Calculated properties

KBiTe2 (space group R-3m) by r²SCAN => V/N 37.2 Å³ per atom
LaMgSn (space group Pnma) by r²SCAN => V/N 28.4 Å³ per atom
SnGeO4 (space group P2/c) by r²SCAN => V/N 10.4 Å³ per atom
rock-salt ZrSe (space group Fm-3m) by r²SCAN => V/N 20.5 Å³ per atom